Calculated properties

Sr5Nb2V2O15 in P3m1 by r²SCAN (remark: doubtful: the cell and its end members may not have kept one structure) => mixing enthalpy with respect to P3̄m1 Sr₅Nb₄O₁₅ and P3̄m1 Sr₅V₄O₁₅ 7.702 meV per atom
trigonal Sr₅Nb₃VO₁₅ (strontium niobium vanadium oxide) in P3m1, trigonal by PET-OMAD-S (machine-learned potential) (remark: doubtful: the cell and its end members may not have kept one structure) => mixing enthalpy with respect to P3̄m1 Sr₅Nb₄O₁₅ and P3̄m1 Sr₅V₄O₁₅ -6.368 meV per atom
trigonal Sr₅NbV₃O₁₅ (strontium niobium vanadium oxide) in P3m1, trigonal by r²SCAN (remark: doubtful: the cell and its end members may not have kept one structure) => mixing enthalpy with respect to P3̄m1 Sr₅Nb₄O₁₅ and P3̄m1 Sr₅V₄O₁₅ -9.831 meV per atom